Calculated properties

| compound | space group | case | method | remark | result |
|---|---|---|---|---|---|
| Be1 Se1 Te1 Zn1 | P3m1 | - | SevenNet-l3i5 (machine-learned potential) | - | ΔE_f -0.53 eV atom⁻¹ |
| Ir1 Si2 | Fm3̄m | - | BEEF-vdW | - | ΔE_f -0.43 eV atom⁻¹ |
| Fe1 Ni2 | P2/m | applied [010]–[001] shear of +1.8% | PBEsol+DMFT | - | calculated E_g 0.00 eV |
| Al6 Cu1 Ir2 Ni1 | Amm2 | - | r2SCAN meta-GGA | - | density of states N(E) averaged over approximately E_F ± 0.2 eV 0.319 states/eV per atom |
| SnZrO3 | Amm2 | -0.5% biaxial strain in the (010) plane | HSE06 hybrid DFT | - | maximum first-shell bond length around oxygen 2.263 Å; ε_⊥ (normal to the (010) plane) 0.397 % |
| C1 N1 Na1 O1 | R3m | (0001)-plane biaxial strain: +1.2% | GGA-PBEsol | without LO-TO splitting | highest phonon wavenumber at q = 0 (without LO–TO splitting) 2262 cm^-1 |
| Mo15Sn2Se19 | R-3c | -2% biaxial strain in the (0001) plane | HSE06 hybrid DFT | - | volume per atom 21.7 Å^3/atom |
| Au1 Sb1 Sn1 | F4̄3m | - | r²SCAN+D3(BJ) | doubtful | density of states N(E) averaged over approximately E_F ± 0.2 eV 0.291 states/eV per atom |
| Ge2 Pb2 Si1 | Cm | - | PET-OMAD-S (machine-learned potential) | - | ΔE_f 0.26 eV atom⁻¹ |
| TaW5Mo | Fmm2 | -4.5% biaxial strain in the (001) plane, other dimensions held | r2SCAN meta-GGA | doubtful | strain-induced change in total energy 157.6 meV per atom |
| Co5 Mn2 Si1 | Pbam | - | r2SCAN meta-GGA | doubtful: the cells may differ in a second way, such as a distortion that only some of them made, so their differences needn't come from the stated change | density of states N(E) averaged over approximately E_F ± 0.4 eV 0.718 states/eV per atom; spin polarisation near the Fermi level -27.92 %; maximum atom-resolved spin moment 3.286 μ_B |
| Ba2 S5 Y2 | Ima2 | - | BLYP | doubtful: it includes the strain energy of another functional's geometry | ΔE_f -2.34 eV atom⁻¹ |